WSe2, sheet, +4% biaxial strain in its plane
functional: optB86b-vdW
electron affinity: 4.3 eV

GeC, sheet
functional: PBE+D3
electron affinity: 2.4 eV

Sn2Ge2SeTe3, sheet
functional: r2SCAN+rVV10
remark: doubtful
electron affinity: 3.6 eV

Hf3S2Te3Se, sheet
functional: DFT-HSE06
remark: doubtful: the step to a band edge, which was taken from another method's bands, may not hold here
electron affinity: 4.6 eV

SnO, sheet, isotropic in-plane strain of -0.8%
functional: DFT-PBEsol
electron affinity: 3.1 eV

ScSbSe2Te, sheet
functional: DFT-PBEsol
remark: doubtful
electron affinity: 4.1 eV

InS, sheet, uniaxial ε = +4.5% along the shortest lattice translation
functional: WC
electron affinity: 4.7 eV

Hf2ZrS6, sheet, isotropic in-plane strain of +1%
functional: DFT-PBEsol
electron affinity: 5.2 eV